cubic BSc<sub>3</sub>Sn (space group Pm-3m, cubic) by PBEsol, Reuss's bound at 300 K => B<sub>R</sub> (300 K, PBEsol) 86 GPa